Calculated properties

[r2SCAN+U] monoclinic RbCoCrF6 [C2/m]: net magnetic moment = 0.00 μB per atom
[DFT-r2SCAN] tetragonal Ba4Nb3O10 [I4/mmm]: net magnetic moment = 0.00 μB per atom
[DFT-HSE06] orthorhombic Dy3CrS6 [Pnnm] (remark: 4f moments left out; the magnetic order is undecided): net magnetic moment = 0.30 μB per atom
[DFT-r2SCAN] Ti8RhCu3 [P4/mmm]: net magnetic moment = 0.00 μB per atom
[DFT-r2SCAN] SrRuO4 [I41/a]: net magnetic moment = 0.00 μB per atom
[DFT-HSE06] monoclinic Sr3VO6 [Cm]: net magnetic moment = 0.00 μB per atom
[r2SCAN0] zinc-blende Ge0.5Si0.5: net magnetic moment = 0.00 μB per atom
[DFT-r2SCAN] monoclinic MnFe3Ga [P2_1/m]: net magnetic moment = 2.22 μB per atom